DFT results

otherwise H-passivated Si(001)-(2×1) surface, band of the Ge-H stretch of GeH bonded to Ge and two Si (one mode per cell) at the reacting site before the step Br* + H* → HBr(g) (at the two atoms of one dimer (Ge-Br and Ge-H)), cell covering 2.4 square nanometres / PBEsol / ω_harm 2025 1/cm
a-In–Ga–Zn–O with cation ratio In:Ga:Zn = 10:1:1, O atom (bonded to 4 In; 2.93 Å from the defect) at an O vacancy holding one H (charge +1; as H on metal; the missing O was bonded to 4 In; nearest metals In at 2.1 Å, In at 2.1 Å, In at 2.5 Å, In at 2.9 Å and Zn at 3.7 Å) / HSE06 on r²SCAN geometries (remark: such values missed their lab check; a learned potential made the glass) / ¹⁷O quadrupolar coupling constant C_Q 2.56 MHz
antipolar Pbca phase of HfO2 with Y and Nb substituted on 6.25% and 6.25% of the cation sites, respectively, polar-phase (001) in-plane lattice, ε_∥ = 0%, this phase in its lowest-energy epitaxial orientation, single quasirandom Hf28Y2Nb2O64 supercell / HSE06 on r²SCAN+rVV10 geometries (remark: not checked against measurements) / calculated energy band gap (counting any defect levels) 4.7 eV
Mo((CH3)3CN)2(N(CH3)2)2 adsorbed on Si-terminated tetragonal MoSi2(112) precovered with 2.4 N(CH3)2 per nm², 1.65 nm² of surface per periodic cell / RPBE//rev-vdW-DF2 (remark: the same calculation in rev-vdW-DF2 missed its lab check on clean surfaces; it binds differently on the clean surface) / ΔE_ads relative to the clean surface (positive = weaker adsorption) 2.01 eV
C (space group Fd-3m), Be on C's site next to Be on C's site, charge 0, spin 1, about C3v symmetry, nucleus: C with 4 C at 1.54 Å, 2.45 Å from the atom with the most spin, mean of 6 alike / HSE06 / smallest-magnitude principal value of the ¹³C hyperfine tensor 4.70 MHz / ¹³C hyperfine tensor eigenvalue with the second-largest absolute value 4.86 MHz / largest-magnitude principal value of the ¹³C hyperfine tensor 11.0 MHz / part of the ¹³C hyperfine constant a_iso due to core-electron spin polarization -2.10 MHz
aqueous etching of the B–O linkage of the cluster BF2-OSi(OH)3, modelling borosilicate glass, by HF in combination with HCl, 1 M pre-complexed etchant, +3 explicit H2O, associative route / PBE0-D3(BJ)/SMD//B3LYP-D4 (remark: this method missed its lab check; in ωB97M-V/SMD it lies below a neighboring minimum, so is no barrier from that side) / Gibbs free energy change from the isolated reactants to the second transition state (hydrogen transfer) at 25 °C -29.7 kJ mol⁻¹
non-crystalline Ga-Zn oxide of metal composition Ga:Zn = 1:5, Zn atom (neighbours O at 1.86, 1.94, 2.19 and 2.26 Å; nearest metal Zn at 2.84 Å; 2.59 Å from the defect) at interstitial H (charge +1; as a hydroxyl; nearest metals Zn at 2.5 Å, Ga at 2.5 Å, Zn at 2.5 Å, Zn at 2.6 Å and Zn at 2.7 Å) / r²SCAN ΔSCF (remark: not checked against measurements; a learned potential made the glass; without the cell's charged background, about 0.2 eV higher per unit of positive charge) / zinc 2p core-level binding energy minus its mean value in the film without defects 0.75 eV
4H-silicon carbide (space group P63mc, No. 186), complex formed by chlorine substituting for carbon and boron substituting for carbon (Cl_C–B_C), 4H polytype, charge +1, spin 1/2, on the hexagonal site of C and the quasi-cubic site of C, about Cs symmetry, nucleus: Si with 4 C at 1.88 to 1.91 Å and 1 Si at 2.61 Å, 2.61 Å from the atom with the most spin / DD-PBE0 on HSE06 geometries / spin density integrated over the atom's Voronoi cell 0.054 electrons
hydroxylated w-ZnO(0001) with a bridging OH coverage of 5.6 nm⁻², Al atom (in C4H10AlO; bonded to O and C, and to 2 O of the surface) of the adsorbed product of the step O-H* + AlMe2(OiPr) → O-AlMe(OiPr)* + CH4, adsorbed at a surface density of 0.92 × 10¹⁴ per cm² / r²SCAN ΔSCF on r²SCAN+rVV10 geometries (remark: not checked against measurements; the slab has an unscreened polarization field; the product may have lower forms) / shift in aluminum 2p3/2 binding energy from that of aluminum bonded to O and 2 C in dimethylaluminium isopropoxide vapour -3.30 eV / initial-state part of the Al 2p3/2 shift (relative to Al bonded to O and 2 C in gaseous AlMe2(OiPr)) -2.07 eV / core-hole screening contribution to the Al 2p3/2 shift relative to Al bonded to O and 2 C in gaseous dimethylaluminium isopropoxide -1.23 eV
gallium nitride, complex formed by scandium substituting for gallium and iron substituting for gallium (Sc_Ga–Fe_Ga), charge +1, spin 2, about C1 symmetry, nucleus: Ga with 4 N at 1.92 to 1.98 Å, 3.23 Å from the atom with the most spin / PBEsol on HSE06 geometries / C_Q(⁶⁹Ga) 17.6 MHz / spin density integrated over the atom's Voronoi cell 0.017 electrons
parallel-plate capacitor of wurtzite-type AlN(0001) with both Pt(111) plates grounded, 8 cation planes thick, fcc Pt strained to fit the film, single domain, with 1/3 F added for each outermost cation at its top interface, polarized away from the top interface / LDA on r²SCAN+rVV10 geometries (remark: not checked against measurements; an interface reacted) / through-thickness electric field in the film (positive along P, negative against it) 2.4 MV/cm
a-In–Ga–Zn–O with cation ratio In:Ga:Zn = 1:4:1, O atom (bonded to 2 Ga and 1 Zn; to 3 Ga without the defect; 3.90 Å from the defect) at interstitial H (charge +1; as a hydroxyl; nearest metals Zn at 2.5 Å, Ga at 2.6 Å, In at 2.6 Å, Ga at 2.8 Å and Ga at 2.8 Å) / r²SCAN (remark: not checked against measurements; a learned potential made the glass; includes a lasting rearrangement of the glass; without the cell's charged background, about 0.2 eV higher per unit of positive charge; with the core hole its sign may differ) / initial-state O 1s core-level binding energy shift relative to the O average in the defect-free film 0.89 eV / O 1s binding energy shift without final-state effects, relative to the same atom in the absence of the defect 0.55 eV
interstitial H near the interface of SiO2 on relaxed Si0.25Ge0.75(001), Si0.25Ge0.75, 0.4 Å from interface 1, bonding to Si: 2 at charge +1, 1 at charge -1 / HISS (remark: one site in one model; its rebonding leaves an atom further out short of a bond; the same calculation in HSE06 missed its lab check) / effective correlation energy U (negative for negative-U behavior), charge state 0 -0.39 eV
cubic yttrium oxide, complex formed by germanium substituting for yttrium and calcium substituting for yttrium (Ge_Y–Ca_Y), charge +2, spin 1, on the Y site with 6 O at a mean 2.28 Å and the Y site with 6 O at a mean 2.28 Å, about C1 symmetry, nucleus: O with 4 Y at 2.20 to 2.36 Å, 2.76 Å from the atom with the most spin / r²SCAN on HSE06 geometries (remark: in a test radical the isotropic part was over 25% off the all-electron value) / ¹⁷O hyperfine coupling (A_xx + A_yy + A_zz)/3 -9.08 MHz / ¹⁷O anisotropic HFCC A_aniso (A∥ = A_iso + 2A_aniso) -7.68 MHz
(001) facet of SnF4, reaction Sn(OH)3* + F* → Sn vacancy + SnF(OH)3(g) at a top Sn atom (originally bonded to 6 F), simulation cell with a 1.65 nm² cross-section parallel to the surface / RPBE//r²SCAN+rVV10 (remark: not checked against measurements) / etch product desorption energy 2.36 eV
ditungsten carbide (space group P-31m, No. 162), oxygen at an interstitial site (O_i), ground-state configuration, O adjacent to 4 W and 3 C, for H2O reacting to give dissolved O and free H2 / r²SCAN+rVV10 on rescaled r²SCAN geometries (remark: not checked against measurements) / solution energy E_sol excluding zero-point energy 1.90 eV / ΔE_sol (with r2SCAN ZPE correction) 1.69 eV